compound  space group  method  remark  bulk modulus divided by modulus of rigidity  longitudinal wave velocity [km/s]  S-wave velocity V_S [km/s]  average acoustic velocity [km/s]  Debye temperature [K]  glass limit of κ_lat [W/mK]
ScWB3  Cmcm  r²SCAN  metallic, and in good metals electrons carry most of the heat  1.12  8.12  5.18  5.69  789  2.2
VSe  P63/mmc  r²SCAN  -  1.63  5.10  2.97  3.29  371  0.88
BiRuF6  R-3  r²SCAN  -  1.49  2.67  1.59  1.76  212  0.53
NaAgSe  P4/nmm  r²SCAN  -  2.13  3.50  1.88  2.10  224  0.52
MgCoSnF6  P312  r2SCAN+U  -  3.01  5.12  2.46  2.76  342  0.97
Sc2RhSn6  Cmmm  r²SCAN  metallic, and in good metals electrons carry most of the heat  2.01  4.12  2.26  2.51  264  0.60
YAu4Zn2  I4/mmm  r²SCAN  metallic, and in good metals electrons carry most of the heat  5.01  3.45  1.37  1.55  176  0.50
La3As2Se  P-3m1  r2SCAN+rVV10  metallic, and in good metals electrons carry most of the heat  1.71  4.58  2.63  2.92  283  0.58
Zr4RhIr  I422  r²SCAN  metallic, and in good metals electrons carry most of the heat  5.60  4.23  1.61  1.82  199  0.56
La2SF4  R-3m  r²SCAN  -  2.31  5.39  2.82  3.16  371  0.96
LaSc4  I4/m  r²SCAN  metallic, and in good metals electrons carry most of the heat  2.59  4.18  2.11  2.36  234  0.52
HfTi3Al3  P63/m  r²SCAN  metallic, and in good metals electrons carry most of the heat  1.73  6.13  3.50  3.89  451  1.1